First-principles data

r2SCAN meta-GGA run on V4WPt5 [P4/mmm] finished: shortest Pt–Pt bond length = 2.71 Å, NN V–Pt separation = 2.71 Å, shortest V–V bond length = 2.71 Å, shortest W–W bond length = 2.71 Å
r2SCAN meta-GGA run on ZrTaFe2 [P4/mmm, tetragonal] finished: fractional change in magnetic moment per fractional change in volume = 2.07, bulk modulus under hydrostatic loading = 170 GPa
r2SCAN meta-GGA run on Fe3Pt13 [Amm2, orthorhombic] finished: g(E_F) = 0.78 per eV per atom
r2SCAN meta-GGA run on Ti5In6 [Immm, orthorhombic] finished: C44 = 55.7 GPa, C55 = 41.2 GPa, C66 = 58.6 GPa
r2SCAN meta-GGA run on double perovskite Ba2ScSbO6 finished: EFG tensor eigenvalue V_zz for Ba = 0.00 ×10²¹ V/m², EFG tensor eigenvalue V_zz for Sc = 0.00 ×10²¹ V/m², EFG tensor eigenvalue V_zz for Sb = 0.00 ×10²¹ V/m², EFG tensor eigenvalue V_zz for O = 8.00 ×10²¹ V/m², η of the EFG at O = 0.00, O quadrupolar coupling magnitude = 4.95 MHz
r2SCAN meta-GGA run on Cr2C [Pnnm, orthorhombic] finished: g(E_F) = 0.30 per eV per atom
HSE06 hybrid DFT run on Sr3LaV3O12 [Cm] finished: calculated band-gap energy (incl. SOC) = 5.00 eV
r²SCAN shifted to the HSE06 gap run on Al4GeO8 [C2/m, monoclinic] finished: refractive index at 589 nm nearly parallel to a* = 1.70, refractive index (589 nm, 7° from c) = 1.71, RI at 589 nm (along b) = 1.73
r²SCAN+rVV10 run on CsSnH [P21/m] finished: EFG tensor eigenvalue V_zz for H = 0.76 ×10²¹ V/m², η of the EFG at H = 0.04, H quadrupolar coupling magnitude = 0.052 MHz, highest H NQR frequency = 0.040 MHz
r²SCAN+rVV10 run on Ba3Ga2As4 [C2/m] finished: K_0 = 36 GPa
r²SCAN+rVV10 run on C18H17N3 [P-1, triclinic] finished: electron density-of-states effective mass = 7.6 m_0, conduction-band effective DOS at room temperature = 5.2e+20 cm^-3, ΔE to next CB = 0.11 eV, m_h = 4.5 m_0, hole density-of-states effective mass = 6.7 m_0, VB effective density of states at room temperature = 4.3e+20 cm^-3
r²SCAN+rVV10 run on Na4EuSi2Po6 [C2, monoclinic] finished: magnetic moment = 0.54 μB/atom
r²SCAN+rVV10 run on K2Sb2Te3S [P1, triclinic] finished: occupied Te 5s band center relative to the valence band maximum = -10.32 eV, occupation n_5p per Te atom = 4.6, occupied Te 5p band center relative to the valence band maximum = -1.67 eV, occupation n_3p per S atom = 4.8, occupied S 3p band center relative to the valence band maximum = -2.24 eV
r²SCAN+rVV10 run on PtSBr2 [P-1, triclinic] finished: electron effective mass at 30° from [111] = 0.32 m_0, electron effective mass at 18° from [1−1−1] = 1.1 m_0, electron effective mass at 22° from [110] = 8.2 m_0
r²SCAN+rVV10 run on PdAs2F8 [C2/m] finished: electron density-of-states effective mass = 4.2 m_0, conduction-band effective DOS at room temperature = 2.2e+20 cm^-3, ΔE to next CB = 3.96 eV, m_h = 11 m_0, hole density-of-states effective mass = 9.2 m_0, VB effective density of states at room temperature = 7e+20 cm^-3
r2SCAN meta-GGA run on Zr4TiZn3 [P4/mmm, tetragonal] finished: K_0 = 107 GPa
r²SCAN with spin–orbit coupling run on Pb3SnTe4 [P4/mmm, tetragonal] finished: r²SCAN energy gap with spin-orbit interaction = 0.00 eV
r2SCAN meta-GGA run on Sc4AgAl12 [Im-3m, cubic] finished: Sc 3d projected DOS at the Fermi level (states/eV per Sc atom) = 0.64, Ag 4d projected DOS at the Fermi level (states/eV per Ag atom) = 0.054, Al 3p projected DOS at the Fermi level (states/eV per Al atom) = 0.18
r2SCAN meta-GGA run on Ca2MnIr4Ga3 [P-4m2] finished: Ca 3d projected DOS at the Fermi level (states/eV per Ca atom) = 0.12, Mn 3d projected DOS at the Fermi level (states/eV per Mn atom) = 0.21, Ir 5d projected DOS at the Fermi level (states/eV per Ir atom) = 0.41, Ga 4s projected DOS at the Fermi level (states/eV per Ga atom) = 0.042, Ga 4p projected DOS at the Fermi level (states/eV per Ga atom) = 0.23
r2SCAN meta-GGA run on CoPd9Zn2 [P4/mmm] finished: plasma frequency ω_p = 3.82 eV, rms electron group velocity at E_F = 2.84 ×10⁵ m/s, product of electrical resistivity ρ and carrier mean free path λ = 11.6 ×10⁻¹⁶ Ω m², lowest plasma frequency ω_p = 2.36 eV, maximum Drude plasma frequency = 4.37 eV, ρλ along the most favorable axis = 9.19 ×10⁻¹⁶ Ω m²
r²SCAN+rVV10 run on C36H42O2 [P-1, triclinic] finished: electron effective mass along [010] = 1.0 m_0, electron mass 7° off the c-axis = 16 m_0
r2SCAN meta-GGA run on La2Pd9Ag [P4/mmm, tetragonal] finished: mean ε2 over 800–2500 nm (interband only, no Drude term) = 21
r²SCAN+rVV10 run on C24H20O4PRe [I-4, tetragonal] finished: ⟨V_Bader⟩(Re) = 12.5 Å³, ⟨V_Bader⟩(H) = 6.4 Å³, ⟨V_Bader⟩(C) = 11.7 Å³, ⟨V_Bader⟩(P) = 6.3 Å³, ⟨V_Bader⟩(O) = 19.4 Å³
r2SCAN meta-GGA run on CoInSn3 [C2/m, monoclinic] finished: NN Co–Sn separation = 2.57 Å, NN Co–In separation = 2.63 Å
r2SCAN meta-GGA run on Ba2Cu7(AsO4)6 [P-1, triclinic] finished: bulk/shear modulus ratio = 2.10, P-wave velocity V_P = 5.08 km s⁻¹, shear-wave speed c_s = 2.74 km s⁻¹, mean sound speed = 3.06 km s⁻¹, Debye temperature T_D = 389 K, minimum lattice thermal conductivity = 1.1 W/(m K)
r2SCAN meta-GGA run on TaMnCoRu [F-43m, cubic] finished: mean atomic volume = 14.1 Å³ per atom
r2SCAN meta-GGA run on HgZnS2 [I-42d] finished: EFG tensor eigenvalue V_zz for Zn = -0.74 ×10²¹ V/m², η of the EFG at Zn = 0.00, Zn quadrupolar coupling magnitude = 2.18 MHz, highest Zn NQR frequency = 0.655 MHz, EFG tensor eigenvalue V_zz for S = -1.88 ×10²¹ V/m², η of the EFG at S = 0.37
r2SCAN meta-GGA run on SrIn4 [I4/mmm] finished: interband contribution to ε_2 at 0.5 eV = 56, interband contribution to ε_2 at 0.75 eV = 24, interband contribution to ε_2 at 1 eV = 18, interband contribution to ε_2 at 1.25 eV = 27, interband contribution to ε_2 at 1.5 eV = 30, interband contribution to ε_2 at 2 eV = 28
r2SCAN meta-GGA run on CaNi2Ir3 [P6/mmm] finished: mean atomic volume = 15.7 Å³ per atom
r2SCAN meta-GGA run on Lu2Ni2In [Cmmm, orthorhombic] finished: reflectance at 450 nm = 50 %, reflectance at 550 nm = 53 %, reflectance at 633 nm = 58 %, reflectance at 650 nm = 59 %
r2SCAN meta-GGA run on Ba2Pd12Sn7 [P-3, trigonal] finished: EFG tensor eigenvalue V_zz for Ba = 0.10 ×10²¹ V/m², η of the EFG at Ba = 0.00, Ba quadrupolar coupling magnitude = 0.546 MHz, highest Ba NQR frequency = 0.273 MHz
r²SCAN+rVV10 shifted to the HSE06 gap run on Tl2SrSiO4 [Pmn21, orthorhombic] finished: calculated offset of the absorption onset above the band gap = 0.92 eV, lowest photon energy with direct absorption coefficient α_dir ≥ 10 μm⁻¹ = 3.62 eV, direct absorption coefficient at 589 nm = 0.24 per μm, ideal solar cell efficiency for a 0.5 μm thick absorber with direct absorption only = 8.8 %